[r2SCAN+U+rVV10] Cl2F5Mn2Tl3 (space group #139): mean spins with what they induce (Mn) = 5 μB
[DFT-r2SCAN] Ge7Ni12Sc2 (space group #174): electrons per atom (filled shells, Sc 3d) = 1.9, band centre from the Fermi level (filled shells, Sc 3d) = -2.36 eV, electrons per atom (filled shells, Ni 3d) = 8.9, band centre from the Fermi level (filled shells, Ni 3d) = -2.16 eV, electrons per atom (filled shells, Ge 4s) = 1.5, band centre from the Fermi level (filled shells, Ge 4s) = -9.74 eV
[DFT-r2SCAN] In2La3Y (space group #26): unscreened plasma energy of free electrons = 1.60 eV, least unscreened plasma energy over polarisations = 1.49 eV, lowest plasmon = 11.70 eV, plasmonic quality −ε1/ε2 at 633 nm = 0.24, sunlight absorbed by an opaque piece = 40 %, daylight through a 10 nm film = 24 %
[r2SCAN+rVV10] Br6HfNa2 (space group #162): electron mass (in the ab plane) = 2.8 m_e, electron mass (along c) = 10 m_e
[DFT-r2SCAN] Ga2Th (space group #141): states at Fermi level with spin-orbit coupling = 0.11 per eV per atom
[DFT-r2SCAN] AgAs2CuSr2 (space group #187): volume = 23.7 Å³/atom
[DFT-r2SCAN] CrF12Li6 (space group #148): electrons per atom (filled shells, Cr 3d) = 3.6, band centre from the valence band top (filled shells, Cr 3d) = -5.47 eV, electrons per atom (filled shells, F 2p) = 5.6, band centre from the valence band top (filled shells, F 2p) = -2.04 eV
[DFT-r2SCAN] AgMg3Se4 (space group Pm-3m): reflectance (450 nm) = 13 %, reflectance (550 nm) = 7 %, reflectance (633 nm) = 12 %, reflectance (650 nm) = 12 %
[DFT-HSE06] CaCuLuSSe2 (space group #63): calculated least direct gap = 2.32 eV, calculated band gap with spin-orbit coupling = 1.89 eV
[DFT-HSE06] Ba2MnS4 (space group #62): calculated band gap = 0.00 eV
[DFT-HSE06] Br2GdO2Tb (space group #99) (remark: 4f levels left out): calculated least direct gap = 5.57 eV
[DFT-r2SCAN] AuBaZn (space group #194): nearest neighbours (Au–Zn) = 2.67 Å, nearest neighbours (Ba–Au) = 3.49 Å